Computed values

Task: estimate the LDA result for Mg2Y2Ag3Au (space group I4mm) (remark: doubtful: it includes the strain energy of another functional's geometry).
Answer: mixing energy relative to MgYAu₂ and MgYAg₂ in the P4/mmm structure -6.773 meV/atom